Formula & Symmetry & Case & Functional & Result \\
\hline
RbZnAs & #194 & - & hybrid DFT (HSE06) & harmonic average of the effective mass of holes over crystal directions 0.148 m₀ \\
BaAlSnH & #156 & - & r2SCAN+D3(BJ) & harmonic average of the effective mass of holes over crystal directions 0.229 m₀ \\
NaLiSc2S4 & #156 & (1,1) superlattice & vdW-DF2 & harmonic average of the effective mass of holes over crystal directions 0.547 m₀; median energy of optical transitions 4.692 eV \\
ordered Sn0.125Ge0.125Si0.75 & #17 & (2,2) superlattice & DFT (PBEsol) & harmonic average of the effective mass of holes over crystal directions 0.193 m₀ \\